- trigonal Se (P3221), -2.25% uniaxial strain along [11-20]: PBE+D3(BJ) hole mass (harmonic mean over directions) 0.232 m_e, energy relative to the unstrained cell 1.037 meV/atom, uniaxial stress, positive in tension -0.591 GPa [expt.: unstrained Se (trigonal, P3121): hole mass = 1.4 m_e (density-of-states)]
- La3AlO6 (P3m1): DFT-PBEsol (remark: doubtful) hole mass (harmonic mean over directions) 5.657 m_e